Simulation summary

[r2SCAN+rVV10] In4Sb3P (Pmm2), 121Sb Mössbauer spectrum: site-averaged isomer shift δIS (rel. to InSb) = 0.52 mm/s
[r2SCAN+rVV10] CsNaMg2Sb2 (P4mm), Mössbauer hyperfine parameters of 121Sb: site-averaged isomer shift δIS (rel. to InSb) = 0.99 mm/s
[r2SCAN meta-GGA] La2TiRh4Sb3 (P-4m2), 121Sb Mössbauer spectrum: site-averaged isomer shift δIS (rel. to InSb) = 2.38 mm/s
[r2SCAN+rVV10] Ba3Pt2Sb3 (Cmcm), 121Sb Mössbauer spectrum: site-averaged isomer shift δIS (rel. to InSb) = 0.74 mm/s
[r2SCAN+rVV10] SbSeS5 (P1), Mössbauer hyperfine parameters of 121Sb: site-averaged isomer shift δIS (rel. to InSb) = -4.19 mm/s
[r2SCAN meta-GGA] Sb2P5O16 (Pc), Mössbauer hyperfine parameters of 121Sb: site-averaged isomer shift δIS (rel. to InSb) = -5.86 mm/s
[r2SCAN meta-GGA] HfZr3C2Sb2 (P3m1), Mössbauer hyperfine parameters of 121Sb: site-averaged isomer shift δIS (rel. to InSb) = 0.36 mm/s
[r2SCAN+rVV10] SrCaCuSb2 (Cmc2_1), Mössbauer hyperfine parameters of 121Sb: site-averaged isomer shift δIS (rel. to InSb) = 1.03 mm/s
[r2SCAN meta-GGA] Mn2Sb3Te (Pm), 121Sb Mössbauer spectrum: site-averaged isomer shift δIS (rel. to InSb) = -1.17 mm/s
[r2SCAN+rVV10] Sr8BiSb5 (I-4), Mössbauer hyperfine parameters of 121Sb: site-averaged isomer shift δIS (rel. to InSb) = 1.01 mm/s
[r2SCAN meta-GGA] MgTa2Co3Sb3 (Cc), Mössbauer hyperfine parameters of 121Sb: site-averaged isomer shift δIS (rel. to InSb) = 3.07 mm/s
[r2SCAN meta-GGA] La2NiPt4Sb3 (P-4m2), Mössbauer hyperfine parameters of 121Sb: site-averaged isomer shift δIS (rel. to InSb) = 2.19 mm/s
[r2SCAN+rVV10] antimony(III) selenide (P2_1/m), Mössbauer hyperfine parameters of 121Sb: site-averaged isomer shift δIS (rel. to InSb) = -5.96 mm/s
[r2SCAN+rVV10] Ba2LaAl2Sb4 (C2/m), Mössbauer hyperfine parameters of 121Sb: site-averaged isomer shift δIS (rel. to InSb) = 0.75 mm/s
[r2SCAN meta-GGA] Sr2Cu6Sb5 (I4/mmm), Mössbauer hyperfine parameters of 121Sb: site-averaged isomer shift δIS (rel. to InSb) = 1.10 mm/s
[r2SCAN+rVV10] La4Ni4Bi3Sb5 (P-4m2), Mössbauer hyperfine parameters of 121Sb: site-averaged isomer shift δIS (rel. to InSb) = 1.09 mm/s
[r2SCAN+rVV10] Ba2Ag3InSb4 (P-4m2), Mössbauer hyperfine parameters of 121Sb: site-averaged isomer shift δIS (rel. to InSb) = -0.40 mm/s
[r2SCAN+rVV10] Sr3GaSb3 (P21/c), 121Sb Mössbauer spectrum: site-averaged isomer shift δIS (rel. to InSb) = 0.95 mm/s
[r2SCAN+rVV10] CdSb4Se7 (P-3m1), 121Sb Mössbauer spectrum: site-averaged isomer shift δIS (rel. to InSb) = -7.33 mm/s
[r2SCAN+rVV10] Li3BaSb2 (C2/m), 121Sb Mössbauer spectrum: site-averaged isomer shift δIS (rel. to InSb) = 1.26 mm/s
[r2SCAN+rVV10] Ta2Sb5S12 (C2/m), Mössbauer hyperfine parameters of 121Sb: site-averaged isomer shift δIS (rel. to InSb) = -6.47 mm/s
[r2SCAN meta-GGA] Cu12Sb3AsS16 (Amm2), Mössbauer hyperfine parameters of 121Sb: site-averaged isomer shift δIS (rel. to InSb) = -0.89 mm/s
[r2SCAN meta-GGA] LiSb3O8 (P21/c), 121Sb Mössbauer spectrum: site-averaged isomer shift δIS (rel. to InSb) = 8.19 mm/s
[r2SCAN+rVV10] SrMg5Sb4 (P-3m1), Mössbauer hyperfine parameters of 121Sb: site-averaged isomer shift δIS (rel. to InSb) = 1.43 mm/s
[r2SCAN meta-GGA] Ag8Sb5As3S16 (P1), Mössbauer hyperfine parameters of 121Sb: site-averaged isomer shift δIS (rel. to InSb) = -5.32 mm/s
[r2SCAN meta-GGA] Sc2CuSb4 (P-4m2), Mössbauer hyperfine parameters of 121Sb: site-averaged isomer shift δIS (rel. to InSb) = -0.44 mm/s
[r2SCAN+rVV10] FeSb2O3Br2 (P-1), Mössbauer hyperfine parameters of 121Sb: site-averaged isomer shift δIS (rel. to InSb) = -4.77 mm/s
[r2SCAN meta-GGA] Sr2Ni3RhSb4 (P-4m2), 121Sb Mössbauer spectrum: site-averaged isomer shift δIS (rel. to InSb) = 1.02 mm/s
[r2SCAN+rVV10] K2PuAl2Sb4 (C2/m), Mössbauer hyperfine parameters of 121Sb: site-averaged isomer shift δIS (rel. to InSb) = 0.22 mm/s
[r2SCAN+rVV10] Ba2MnPt3Sb4 (P-4m2), Mössbauer hyperfine parameters of 121Sb: site-averaged isomer shift δIS (rel. to InSb) = 0.62 mm/s
[r2SCAN+rVV10] InSb2Se (P21/m), 121Sb Mössbauer spectrum: site-averaged isomer shift δIS (rel. to InSb) = -2.49 mm/s
[r2SCAN meta-GGA] Sr2TiPd4Sb3 (P-4m2), Mössbauer hyperfine parameters of 121Sb: site-averaged isomer shift δIS (rel. to InSb) = 1.70 mm/s